| compound | symmetry | method | remark | mixing energy relative to HfTaS₂Se₂ and HfTaTe₂Se₂ in the P2/m structure [meV per atom] |
|---|---|---|---|---|
| Hf₂Ta₂Te₃SSe₄ | #8 | PET-MAD-S 1.6 (machine-learned potential) | doubtful: it includes the strain energy of another functional's geometry | 2.069 |